{"compound": "α-cristobalite SiO₂(101) slab bearing 4.9 single silanols (≡Si-OH) per square nanometer of surface", "system": "band of the O-H stretch of hydrogen-bonded OH bonded to Hf (mixed with the O-H stretch of weakly hydrogen-bonded OH bonded to Si; one mode per cell) at the reacting site after the step O-HfBr3* + H2O → O-HfBr2(OH)* + HBr (earlier: HfBr4 binds at O-H and loses Br as HBr), 1.6 nm² surface cell", "method": "rev-vdW-DF2", "remark": "such values missed their lab check in r2SCAN+rVV10; the product may have lower forms", "harmonic wavenumber [cm-1]": 3489}